Task: estimate the the study of adsorption in HSE06 (starting from r2SCAN's structures) result for the (010) surface of Li5P3Ti (space group Imm2, #44) (slab: large).
Answer: energy of adsorption of CO from the Heyd–Scuseria–Ernzerhof (HSE06) functional -0.27 eV

Q: What does the study of adsorption in HSE06 (starting from r2SCAN's structures) give for the (10-14) surface of RbInO2 (space group R-3m)?
A: The energy of adsorption of CO from the Heyd–Scuseria–Ernzerhof (HSE06) functional is -0.87 eV.

Q: What does the study of adsorption in HSE06 (starting from r2SCAN's structures) give for the (0001) surface of Ga3Mo6N4 (space group P-6m2, #187)?
A: The energy of adsorption of CO from the Heyd–Scuseria–Ernzerhof (HSE06) functional is -0.51 eV.

Q: What does the study of adsorption in HSE06 (starting from r2SCAN's structures) give for the (001) surface of Ba4O8Pd2Ti (space group Immm, #71) (slab: large)?
A: The energy of adsorption of CO from the Heyd–Scuseria–Ernzerhof (HSE06) functional is -0.40 eV.

Task: estimate the the study of adsorption in HSE06 (starting from r2SCAN+rVV10's structures) result for the (111) surface of HfMg2N4Ti (space group P2/m, #10) (slab: large).
Answer: energy of adsorption of CO from the Heyd–Scuseria–Ernzerhof (HSE06) functional -0.74 eV

Task: estimate the the study of adsorption in HSE06 (starting from r2SCAN's structures) result for the (110) surface of chalcopyrite As2SiZn (space group I-42d, #122) (slab: large).
Answer: energy of adsorption of CO from the Heyd–Scuseria–Ernzerhof (HSE06) functional -0.36 eV

Task: estimate the the study of adsorption in HSE06 (starting from r2SCAN's structures) result for the (101) surface of IrLa3O7 (space group Cmcm, #63).
Answer: energy of adsorption of CO from the Heyd–Scuseria–Ernzerhof (HSE06) functional -2.00 eV

Task: estimate the the study of adsorption in HSE06 (starting from r2SCAN's structures) result for the (010) surface of CuGaMg2O16W4 (space group P2/c, #13) (slab: large).
Answer: energy of adsorption of CO from the Heyd–Scuseria–Ernzerhof (HSE06) functional -0.90 eV

Task: estimate the the study of adsorption in HSE06 (starting from r2SCAN's structures) result for the (001) surface of HfScSe4Tl (space group Pnma, #62).
Answer: energy of adsorption of CO from the Heyd–Scuseria–Ernzerhof (HSE06) functional -0.43 eV

Q: What does the study of adsorption in HSE06 (starting from r2SCAN+rVV10's structures) give for the (011) surface of As2Ge2PtSi3 (space group P-1, #2) (slab: large)?
A: The energy of adsorption of CO from the Heyd–Scuseria–Ernzerhof (HSE06) functional is -0.81 eV.

Task: estimate the the study of adsorption in HSE06 (starting from r2SCAN+rVV10's structures) result for the (10-1) surface of Cs2SnTe4Zr (space group P2/c, #13) (slab: large).
Answer: energy of adsorption of CO from the Heyd–Scuseria–Ernzerhof (HSE06) functional -0.66 eV

Task: estimate the the study of adsorption in HSE06 (starting from r2SCAN+rVV10's structures) result for the (010) surface of Zn2BeTe3 (space group Cc) (slab: large).
Answer: energy of adsorption of CO from the Heyd–Scuseria–Ernzerhof (HSE06) functional -0.66 eV

Q: What does the study of adsorption in HSE06 (starting from r2SCAN's structures) give for the (0001) surface of K8N18O18Sc9Zr18 (space group P3m1, #156)?
A: The energy of adsorption of CO from the Heyd–Scuseria–Ernzerhof (HSE06) functional is -0.15 eV.

Task: estimate the the study of adsorption in HSE06 (starting from r2SCAN's structures) result for the (110) surface of CrCuHfS4 (space group Imma, #74) (slab: large).
Answer: energy of adsorption of CO from the Heyd–Scuseria–Ernzerhof (HSE06) functional -0.68 eV

Q: What does the study of adsorption in HSE06 (starting from r2SCAN's structures) give for the (110) surface of CoFeMgO4 (space group Imma, #74)?
A: The energy of adsorption of CO from the Heyd–Scuseria–Ernzerhof (HSE06) functional is -1.09 eV, the energy of adsorption of H2O from the Heyd–Scuseria–Ernzerhof (HSE06) functional is -0.85 eV and the ΔE_ad(CO) − ΔE_ad(H2O) from hybrid DFT (HSE06) is -0.24 eV.

Task: estimate the the study of adsorption in HSE06 (starting from r2SCAN's structures) result for the (100) surface of PbTcO3 (space group Imma).
Answer: energy of adsorption of CO from the Heyd–Scuseria–Ernzerhof (HSE06) functional -0.49 eV, energy of adsorption of H2O from the Heyd–Scuseria–Ernzerhof (HSE06) functional -0.40 eV and ΔE_ad(CO) − ΔE_ad(H2O) from hybrid DFT (HSE06) -0.09 eV